Calculated properties

Q: What does r²SCAN+rVV10 give for a free-standing (011) film of 3 cation layers cut from antipolar orthorhombic (Pbca) ZrO2 (indexed on a 10.1 × 5.3 × 5.1 Å cell, bare) (remark: not checked against measurements; the film left that phase as it relaxed, and what it became depends on the search)?
A: The cation sublattice layer spacing L1–L2 (L1 at the surface, both faces averaged) is 1.696 Å.